Within HSE06, (Si_WV_Se) pair in suspended monolayer 2H-WSe₂ (remark: not checked against measurements) is found to have an E_bind (energy cost of separating the pair) for neutral pair from neutral constituents of 1.52 eV.